Simulation summary

[rVV10] Sn₂As₂Te₅ (P3̄m1), biaxially strained by +2% in the (0001) plane, cell otherwise fixed: strain energy per atom = 7.551 meV per atom, mean in-plane stress σ∥ (positive = tensile) = 1.848 GPa